Calculated properties

Task: estimate the DLPNO-CCSD(T)/CBS//B3LYP-D4 plus ωB97M-V/SMD solvation result for hydrolytic Si–N scission by the acid H$_{3}$O⁺(aq) in a SiF$_{3}$-NHSiH$_{3}$ cluster representing silicon nitride (with 2 extra explicit water molecules and 1 M etchant, via an associative route) (remark: this method missed its lab check).
Answer: G(reactant complex) − G(separated reactants) at 25 °C 36.4 kJ mol⁻¹, ΔG‡(TS1) vs. separated reactants (Si–O formation, 25 °C) 54.5 kJ mol⁻¹, Gibbs free energy of the first intermediate (adduct) relative to the separated reactants at 25 °C 54.7 kJ mol⁻¹, G(TS2) − G(separated reactants) for H transfer at 25 °C 55.6 kJ mol⁻¹, free energy of intermediate 2 (an adduct) with respect to the isolated reactants at 25 °C 11.2 kJ mol⁻¹ and Gibbs free energy of TS3 (Si-O bond formation) relative to the separated reactants at 25 °C 24.7 kJ mol⁻¹

Q: What does HSE06 on r²SCAN geometries give for GaAs:Zr (F-43m, [Zr] = 1.4×10²¹ cm⁻³, 6.25% of the Ga sublattice) (neutral dopants arranged periodically, fixed undoped r2SCAN cell, without spin-orbit interaction) (remark: not checked against measurements; one dopant per cell can't show mixed charge states)?
A: The free-carrier-to-dopant ratio n$_{free}$/N$_{dop}$ (carriers in host bands) is 0.00.

Task: estimate the r²SCAN on HSE06 geometries result for the carbon-carbon pair (C$_{\mathrm{O}}$–C$_{\mathrm{O}}$) in monoclinic zirconium dioxide (charge -1, spin 1/2, on the O site with 4 Zr at a mean 2.21 Å and the O site with 3 Zr at a mean 2.09 Å, about C1 symmetry, nucleus: Zr with 6 O at 2.03 to 2.51 Å and 1 C at 2.26 Å, 2.26 Å from the atom with the most spin) (remark: not checked against measurements; this charge is never the stable one).
Answer: quadrupole interaction constant eQV_zz/h for zirconium-91 38.5 MHz

Q: What does LDA on rescaled PBEsol geometries give for the loosely packed step along the [1$\bar{1}$00] direction on the (0001) facet of titanium [P6$_{3}$/mmc] (1 ML high, unreconstructed) (remark: not checked against measurements; fitted to a few narrow terraces)?
A: The inverse-square step repulsion constant A (A/w² contribution to the step energy per length at separation w) is 344 meV Å.